formula & method & distance to the nearest Au atom (at the easiest hop's saddle) [Å] & height above the clean surface's outermost atom (at the easiest hop's saddle) [Å] & Bader charge (at the easiest hop's saddle) [e] & magnitude of its Hirshfeld spin moment (at the easiest hop's saddle) [μB] \\
\hline
isolated W adatom on Au(111) under 1.5% biaxial compressive strain & r2SCAN+rVV10 & 2.60 & 1.95 & 0.67 & 3.66 \\